Q: What does PBEsol on HSE06 geometries give for Ba on Hf's site next to interstitial H in monoclinic HfO2 in P21/c (charge 0, spin 1/2, about C1 symmetry, nucleus: Hf with 8 O at 2.04 to 2.88 Å, 2.15 Å from the atom with the most spin) (remark: this charge is never the stable one; the isotropic part lacks core polarization)?
A: The Hf-177 isotropic HFCC is -8.82 MHz and the ¹⁷⁷Hf anisotropic hyperfine parameter b (A∥ = a + 2b) is -0.42 MHz.

Task: estimate the DD-PBE0 on HSE06 geometries result for a strontium atom occupying a hafnium lattice site paired with a magnesium atom occupying a hafnium lattice site in ZrHfO4 in #7 (polar orthorhombic phase, Hf and Zr in alternate (001) planes, charge -1, spin 1/2, about C1 symmetry, nucleus: Hf with 7 O at 2.05 to 2.27 Å, 4.56 Å from the atom with the most spin) (remark: this charge is never the stable one; the isotropic part lacks core polarization).
Answer: Hf-177 isotropic HFCC 0.74 MHz and ¹⁷⁷Hf anisotropic hyperfine parameter b (A∥ = a + 2b) 0.22 MHz